r2SCAN gives SrCaGaGeN in P21/m, No. 11 (600 K) a phononic part of the thermal conductivity of 1.9 W/mK, a lattice contribution to thermal conductivity in the isotopically pure limit of 1.9 W/mK, a lattice thermal conductivity including grain-boundary scattering (100 nm grains) of 1.5 W/mK, a lattice heat diffusivity of 1.0 mm²/s, a volumetric heat capacity at constant volume of 1.85 MJ/(m³ K) and a heat-capacity-weighted anharmonic linewidth-to-frequency ratio in percent of 4.8.

r2SCAN gives Li6Si2O7 in P-421m (remark: signs depend on the cell's orientation) a r41 of -0.10 pm/V and a r63 of -0.07 pm/V.

r²SCAN+U gives AlWO4 in C2/m, No. 12 a highest infrared-active longitudinal optical mode frequency of 900 cm-1.

r2SCAN gives GaRuSbO6 in P42nm (at 600 K) a lattice thermal conductivity along the a axis within a single 100 nm grain of 8.1 W/mK, a b-axis lattice thermal conductivity of a single 100 nm grain of 8.1 W/mK and a lattice thermal conductivity along the c axis within a single 100 nm grain of 10 W/mK.

r2SCAN gives ZrCuSiAs-type LaZnAsO (remark: without LO-TO splitting) a top zone-centre optical mode of 428 cm-1.

r²SCAN+SOC gives Ba3Al2P4 in Pnma an intrinsic a-axis conductivity per unit relaxation time (σ_a/τ) at T = 900 K of 0.00076 ×10¹⁸ per Ω m s, a b-axis electrical conductivity per relaxation time σ/τ of the undoped material at 900 K of 0.00020 ×10¹⁸ per Ω m s and an intrinsic c-axis conductivity normalised by the relaxation time τ at 900 K of 0.00021 ×10¹⁸ per Ω m s.

r²SCAN+SOC gives electrons in NbP2 in C2/m (remark: The undoped crystal's own electrons and holes change the coefficient by 10 μV/K or more up to 10²⁰ per cm³ at 300 K, up to 10²⁰ at 600 K and up to 10²⁰ at 900 K, and the second set's often at heavier doping and lower temperature too. Those values, of which some even have their sign reversed, hang on the overlap, and on giving electrons and holes the same relaxation time. r2SCAN can close a real gap. HSE06 gives these bands no gap) a maximum PF/τ at room temperature of 8.7 ×10¹⁰ W/(m K² s), a maximum PF/τ at 600 K of 24 ×10¹⁰ W/(m K² s) and a maximum PF/τ at 900 K of 36 ×10¹⁰ W/(m K² s).

r²SCAN+rVV10 and r²SCAN predicts that Sr5Se4S in I4/mmm has a strongest IR peak position of 148 cm-1, an integrated molar absorption coefficient of the strongest IR band of 1111 km/mol, a total IR intensity of 2264 km/mol and a highest infrared-active longitudinal optical mode frequency of 259 cm-1.

r2SCAN gives UCuPO in P4/nmm a shortest U–O bond length of 2.33 Å and a shortest Cu–P bond length of 2.37 Å.

r²SCAN+rVV10 gives CaGaAlSe4 in P4/nbm, No. 125 (600 K) a median v_g (heat carriers, lowest-κ direction) of 1.6 km/s and a median phonon scattering time for heat-carrying modes in the direction of poorest heat conduction of 3.9 ps.

r2SCAN predicts that monoclinic SiP2O7 in P21/c (at 300 K) has a phononic part of the thermal conductivity of 8.9 W/mK, a lattice contribution to thermal conductivity in the isotopically pure limit of 8.9 W/mK, a lattice thermal conductivity including grain-boundary scattering (100 nm grains) of 6.3 W/mK, a lattice heat diffusivity of 4.0 mm²/s, a volumetric heat capacity at constant volume of 2.19 MJ/(m³ K) and a heat-capacity-weighted anharmonic linewidth-to-frequency ratio in percent of 1.1.

r²SCAN+SOC gives Y3O3S in R-3, No. 148 (remark: The undoped crystal's own electrons and holes change the coefficient by 10 μV/K or more up to 10¹⁸ per cm³ at 600 K and up to 10¹⁹ at 900 K, and the second set's often at heavier doping and lower temperature too. Those values, of which some even have their sign reversed, hang on the gap, and on giving electrons and holes the same relaxation time. r2SCAN usually makes a gap too narrow. HSE06 gives these bands a gap of 1.39 eV) an intrinsic a-axis conductivity per unit relaxation time (σ_a/τ) at T = 600 K of 0.0020 ×10¹⁸ per Ω m s, an intrinsic a-axis conductivity per unit relaxation time (σ_a/τ) at T = 900 K of 0.067 ×10¹⁸ per Ω m s, an intrinsic c-axis conductivity normalised by the relaxation time τ at 600 K of 0.0011 ×10¹⁸ per Ω m s and an intrinsic c-axis conductivity normalised by the relaxation time τ at 900 K of 0.032 ×10¹⁸ per Ω m s.

r2SCAN predicts that Cu3(AsO4)2 in P-1, No. 2 (600 K) has a frequency at which the normalised accumulated lattice thermal conductivity for 100 nm crystallites reaches 50% of 74 cm-1 and a frequency at which the normalised accumulated lattice thermal conductivity for 100 nm crystallites reaches 90% of 220 cm-1.

r²SCAN+U predicts that MnTi(PO4)2 in P21/m, No. 11 (600 K) has a frequency at which the normalised accumulated lattice thermal conductivity for 100 nm crystallites reaches 50% of 77 cm-1 and a frequency at which the normalised accumulated lattice thermal conductivity for 100 nm crystallites reaches 90% of 336 cm-1.

r2SCAN predicts that Ag2ScInO4 in P-3m1, No. 164 has a volume per atom of 14 Å³/atom.

r2SCAN predicts that PdPtF6 in R-3 has an average phonon frequency of the Pd atoms of 162 cm-1, an average phonon frequency of the Pt atoms of 195 cm-1 and an average phonon frequency of the F atoms of 331 cm-1.

r²SCAN+rVV10 and HSE06 predicts that Cs2CuBr4 in Pnma, No. 62 has an ε(0) of 7.

HSE06+SOC gives holes in Cu2HgSnSeS3 in Cm an absolute Seebeck coefficient S(T = 300 K) at doping level N = 1e+18 cm⁻³ of 525 μV K⁻¹, an absolute Seebeck coefficient S(T = 300 K) at doping level N = 1e+19 cm⁻³ of 332 μV K⁻¹, an absolute Seebeck coefficient S(T = 300 K) at doping level N = 1e+20 cm⁻³ of 168 μV K⁻¹ and an absolute Seebeck coefficient S(T = 300 K) at doping level N = 1e+21 cm⁻³ of 60 μV K⁻¹.

r²SCAN+SOC predicts that electrons in Ba8In8O19 in Cm has an absolute Seebeck coefficient S(T = 900 K) at doping level N = 1e+18 cm⁻³ of -560 μV K⁻¹, an absolute Seebeck coefficient S(T = 900 K) at doping level N = 1e+19 cm⁻³ of -363 μV K⁻¹, an absolute Seebeck coefficient S(T = 900 K) at doping level N = 1e+20 cm⁻³ of -176 μV K⁻¹ and an absolute Seebeck coefficient S(T = 900 K) at doping level N = 1e+21 cm⁻³ of -27 μV K⁻¹.

HSE06 predicts that Ba2CaB6O12 in R-3c has an electronic contribution to the dielectric constant of 2.66, an optical index n of 1.63, a Δn of 0.119, a reflectivity below the band gap of 0.058 and an electronic part of the polarisability (α_el) of 22.4 Å³ per formula unit.

r2SCAN predicts that malayaite (CaSnSiO5) has a strongest IR peak position of 866 cm-1, an integrated molar absorption coefficient of the strongest IR band of 846 km/mol, a total IR intensity of 5783 km/mol and a highest infrared-active longitudinal optical mode frequency of 1005 cm-1.

r²SCAN+rVV10 gives Rb2HgSnTe4 in I-42m, No. 121 a dω/dP of the highest-frequency phonon of 2.9 cm-1/GPa, a Gruneisen parameter of the highest phonon mode of 0.31, a minimum mode Grüneisen parameter γ_min (ω ≥ 50 cm-1) of 0.1 and a K_0 of 20 GPa.

r²SCAN+rVV10 gives CdZnTe2 in R3m a volume per atom of 31 Å³/atom.

r2SCAN predicts that the Co 2p core level of D019 Co3Pt in P63/mmc (reference: CoTe2, in space group 164) has a binding energy below the Fermi energy of 778.42 eV, a XPS chemical shift of 0.36 eV, a core-level shift excluding final-state screening of 0.88 eV and a final-state relaxation component of ΔBE of -0.53 eV.

r²SCAN+U gives cotunnite-type MnF2 in Pnma an average on-site harmonic force constant for manganese of 130 N/m and an average on-site harmonic force constant for fluorine of 98 N/m.

r2SCAN gives BaAlSi5O2N7 in P1, No. 1 a formation energy from the elements of -1.8 eV per atom.

HSE06+SOC gives electrons in Hf3SnO8 in P2 an absolute Seebeck coefficient S(T = 300 K) at doping level N = 1e+18 cm⁻³ of -504 μV K⁻¹, an absolute Seebeck coefficient S(T = 300 K) at doping level N = 1e+19 cm⁻³ of -308 μV K⁻¹, an absolute Seebeck coefficient S(T = 300 K) at doping level N = 1e+20 cm⁻³ of -132 μV K⁻¹ and an absolute Seebeck coefficient S(T = 300 K) at doping level N = 1e+21 cm⁻³ of -45 μV K⁻¹.

HSE06+SOC predicts that hole carriers in Sr2Nb2O7 in Cmcm, No. 63 has an absolute Seebeck coefficient S(T = 300 K) at doping level N = 1e+18 cm⁻³ of 717 μV K⁻¹, an absolute Seebeck coefficient S(T = 300 K) at doping level N = 1e+19 cm⁻³ of 519 μV K⁻¹, an absolute Seebeck coefficient S(T = 300 K) at doping level N = 1e+20 cm⁻³ of 320 μV K⁻¹ and an absolute Seebeck coefficient S(T = 300 K) at doping level N = 1e+21 cm⁻³ of 125 μV K⁻¹.

r²SCAN+U+rVV10 gives Rb3CrCl6 in R-3c, No. 167 an average on-site harmonic force constant for rubidium of 34 N/m, an average on-site harmonic force constant for chromium of 211 N/m and an average on-site harmonic force constant for chlorine of 66 N/m.

r2SCAN predicts that ordered In0.25Al0.75N in Cm, No. 8 has a fixed-lattice el-ph contribution to dE_g/dT at room temperature of -0.37 meV/K, a constant-volume zero-point band-gap renormalisation of -281 meV and an explicit electron-phonon contribution to the E_g shift at room temperature (zero-point plus thermal) of -342 meV.

r²SCAN+U gives MnCrSb2O8 in Cmmm, No. 65 (300 K) an upper cut-off frequency enclosing 50% of the integrated spectral thermal conductivity κ(ω) of 109 cm-1 and an upper cut-off frequency enclosing 90% of the integrated spectral thermal conductivity κ(ω) of 257 cm-1.

r²SCAN+SOC gives mobile electrons in Ag6Mo2O7ClF3 in P3m1, No. 156 an absolute Seebeck coefficient S(T = 600 K) at doping level N = 1e+18 cm⁻³ of -565 μV K⁻¹, an absolute Seebeck coefficient S(T = 600 K) at doping level N = 1e+19 cm⁻³ of -368 μV K⁻¹, an absolute Seebeck coefficient S(T = 600 K) at doping level N = 1e+20 cm⁻³ of -181 μV K⁻¹ and an absolute Seebeck coefficient S(T = 600 K) at doping level N = 1e+21 cm⁻³ of -42 μV K⁻¹.